First-principles data

We ran r²SCAN on ordered Hf₀.₂₅Zr₀.₇₅O₂ (space group P-1) and found that its phonon-induced slope of Eg(T) at room temperature without thermal expansion is -0.45 meV/K, its band gap ZPR at fixed lattice parameters is -489 meV and its vibrational correction to the static bandgap at room temperature without lattice expansion is -553 meV. When Mg₃MoO₆ (space group R3) is calculated with r²SCAN, the phonon-induced slope of Eg(T) at room temperature without thermal expansion is -0.87 meV/K, the band gap ZPR at fixed lattice parameters is -704 meV and the vibrational correction to the static bandgap at room temperature without lattice expansion is -825 meV. When HgCd3Te4 (space group P-43m) is calculated with r²SCAN, the phonon-induced slope of Eg(T) at room temperature without thermal expansion is -0.11 meV/K, the band gap ZPR at fixed lattice parameters is -27 meV and the vibrational correction to the static bandgap at room temperature without lattice expansion is -52 meV. We ran r²SCAN on BaAuSeF (space group Cmme) and found that its phonon-induced slope of Eg(T) at room temperature without thermal expansion is -0.30 meV/K, its band gap ZPR at fixed lattice parameters is -106 meV and its vibrational correction to the static bandgap at room temperature without lattice expansion is -167 meV. When 3C-carborundum is calculated with r²SCAN, the phonon-induced slope of Eg(T) at room temperature without thermal expansion is -0.18 meV/K, the band gap ZPR at fixed lattice parameters is -187 meV and the vibrational correction to the static bandgap at room temperature without lattice expansion is -212 meV. We ran r²SCAN on MgZnTeSe (space group R3m) and found that its thermal expansion contribution to the band gap temperature coefficient at room temperature is -0.06 meV/K, its lattice expansion contribution to the zero-point renormalization of the band gap is -19 meV and its implicit (lattice dilation) shift of Eg at room temperature from its static-lattice value is -26 meV. We ran r²SCAN on alpha-elemental boron (space group R-3m) and found that its phonon-induced slope of Eg(T) at room temperature without thermal expansion is -0.21 meV/K, its band gap ZPR at fixed lattice parameters is -192 meV and its vibrational correction to the static bandgap at room temperature without lattice expansion is -217 meV. We ran r²SCAN on ordered Hf₀.₂₅Ti₀.₇₅O₂ (space group P-1) and found that its phonon-induced slope of Eg(T) at room temperature without thermal expansion is -0.88 meV/K, its band gap ZPR at fixed lattice parameters is -626 meV and its vibrational correction to the static bandgap at room temperature without lattice expansion is -786 meV. We ran r²SCAN on MgSnN2 (space group Pna21) and found that its phonon-induced slope of Eg(T) at room temperature without thermal expansion is -0.33 meV/K, its band gap ZPR at fixed lattice parameters is -173 meV and its vibrational correction to the static bandgap at room temperature without lattice expansion is -229 meV. When BeAs₂ (space group C2/c) is calculated with r²SCAN, the temperature coefficient of the band gap at room temperature is -0.23 meV/K, the zero-point renormalization of the band gap is -61 meV, the ΔEg at room temperature relative to the static-lattice gap is -103 meV, the ΔEg (0 K → 300 K) is -42 meV and the ⟨ε∞⟩ is 11.60. When alpha-aluminum(III) oxide (space group R-3c) is calculated with r²SCAN, the temperature coefficient of the band gap at room temperature is -0.78 meV/K, the zero-point renormalization of the band gap is -838 meV, the ΔEg at room temperature relative to the static-lattice gap is -933 meV, the ΔEg (0 K → 300 K) is -95 meV and the ⟨ε∞⟩ is 3.10. When Al2O3 (R-3c) is measured, the electronic permittivity is 3.1 (single crystal, 300 K). When β-dialuminium titanium pentaoxide is calculated with r²SCAN, the thermal expansion contribution to the band gap temperature coefficient at room temperature is 0.04 meV/K, the lattice expansion contribution to the zero-point renormalization of the band gap is -1 meV and the implicit (lattice dilation) shift of Eg at room temperature from its static-lattice value is 8 meV. When rock salt lead monotelluride is calculated with r²SCAN, the thermal expansion contribution to the band gap temperature coefficient at room temperature is 0.11 meV/K, the lattice expansion contribution to the zero-point renormalization of the band gap is 6 meV and the implicit (lattice dilation) shift of Eg at room temperature from its static-lattice value is 36 meV. We ran r²SCAN on Sr₂ZnS₃ (space group Pnma) and found that its phonon-induced slope of Eg(T) at room temperature without thermal expansion is -0.51 meV/K, its band gap ZPR at fixed lattice parameters is -160 meV and its vibrational correction to the static bandgap at room temperature without lattice expansion is -254 meV. When zinc blende Ge₀.₅Si₀.₅ is calculated with r²SCAN, the phonon-induced slope of Eg(T) at room temperature without thermal expansion is -0.27 meV/K, the band gap ZPR at fixed lattice parameters is -55 meV and the vibrational correction to the static bandgap at room temperature without lattice expansion is -105 meV. When ordered Sc₀.₁₂₅Ga₀.₈₇₅N (space group Cm) is calculated with r²SCAN, the thermal expansion contribution to the band gap temperature coefficient at room temperature is -0.09 meV/K, the lattice expansion contribution to the zero-point renormalization of the band gap is -53 meV and the implicit (lattice dilation) shift of Eg at room temperature from its static-lattice value is -64 meV. When Cs₂PdI₂Cl₄ (space group I4/mmm) is calculated with r²SCAN, the phonon-induced slope of Eg(T) at room temperature without thermal expansion is -0.64 meV/K, the band gap ZPR at fixed lattice parameters is -96 meV and the vibrational correction to the static bandgap at room temperature without lattice expansion is -251 meV. When AgAlSi₃O₈ (space group P-1) is calculated with r²SCAN, the phonon-induced slope of Eg(T) at room temperature without thermal expansion is -1.40 meV/K, the band gap ZPR at fixed lattice parameters is -769 meV and the vibrational correction to the static bandgap at room temperature without lattice expansion is -1068 meV. We ran r²SCAN on scheelite hafnium germanate and found that its phonon-induced slope of Eg(T) at room temperature without thermal expansion is -0.70 meV/K, its band gap ZPR at fixed lattice parameters is -580 meV and its vibrational correction to the static bandgap at room temperature without lattice expansion is -687 meV. When β-NaFeO2-type lithium indium disulfide is calculated with r²SCAN, the thermal expansion contribution to the band gap temperature coefficient at room temperature is -0.12 meV/K, the lattice expansion contribution to the zero-point renormalization of the band gap is -21 meV and the implicit (lattice dilation) shift of Eg at room temperature from its static-lattice value is -42 meV. We ran r²SCAN on ordered In₀.₇₅Ga₀.₂₅P (space group P-43m) and found that its phonon-induced slope of Eg(T) at room temperature without thermal expansion is -0.27 meV/K, its band gap ZPR at fixed lattice parameters is -49 meV and its vibrational correction to the static bandgap at room temperature without lattice expansion is -106 meV. When antifluorite dimagnesium silicide is calculated with r²SCAN, the phonon-induced slope of Eg(T) at room temperature without thermal expansion is -0.17 meV/K, the band gap ZPR at fixed lattice parameters is -44 meV and the vibrational correction to the static bandgap at room temperature without lattice expansion is -75 meV. When stannite Cu2ZnSiTe4 (space group I-42m) is calculated with r²SCAN, the temperature coefficient of the band gap at room temperature is -0.19 meV/K, the zero-point renormalization of the band gap is -30 meV, the ΔEg at room temperature relative to the static-lattice gap is -70 meV, the ΔEg (0 K → 300 K) is -40 meV and the ⟨ε∞⟩ is 11.10. We ran r²SCAN on Al2GeSe (space group I-42d) and found that its phonon-induced slope of Eg(T) at room temperature without thermal expansion is -0.49 meV/K, its band gap ZPR at fixed lattice parameters is -92 meV and its vibrational correction to the static bandgap at room temperature without lattice expansion is -190 meV.